* Zn6S3SeTe2 (Cm): PBEsol formation enthalpy -0.59 eV per atom
* Sr3MgFe2O9 (No. 156): PBEsol formation enthalpy -2.17 eV per atom
* Sc4NO3 (No. 221): HSE06 formation enthalpy -2.79 eV per atom
* CaAu2Si2 (No. 139): revTPSS (remark: doubtful: it includes the strain energy of another functional's geometry) formation enthalpy -0.50 eV per atom
* TiMo3W2PtCu (No. 6): r²SCAN formation enthalpy -0.02 eV per atom
* IrSi2 (No. 225): BLYP formation enthalpy -0.35 eV per atom
* Fe2Sn (P63/mmc): MACE-MPA-0 (machine-learned potential) formation enthalpy 0.19 eV per atom
* NiCu4 (No. 139): MS0 (remark: doubtful: it includes the strain energy of another functional's geometry) formation enthalpy 0.03 eV per atom
* Cu3FeS4 (I-42m): TM (remark: doubtful: it includes the strain energy of another functional's geometry) formation enthalpy -0.21 eV per atom
* ZrNiSi3 (No. 10): MACE-MPA-0 (machine-learned potential) formation enthalpy -0.62 eV per atom
* NiCuSn8 (No. 21): r²SCAN formation enthalpy 0.06 eV per atom
* FeAu3F7 (No. 65): OFR2 (remark: doubtful: it includes the strain energy of another functional's geometry) formation enthalpy -1.07 eV per atom